InAl5 [P4/mmm], (110) face, 6.3 Å film by GAM → WF 4.3 eV
IrRhP4 [Pc] by DFT (r2SCAN) → computed bandgap 0.6 eV
Sc5Co2Ag [Fmmm], neutral Ag-on-Co antisite, 32-atom cell, from the pure elements by DFT (PBEsol) → defect formation energy 0.6 eV
MoFe2Al [Fm-3m], (110) surface, 10.2 Å film by DFT-LDA (remark: not the ground state; doubtful: it includes the strain energy of another functional's geometry) → γ_surf 2.6 J m⁻²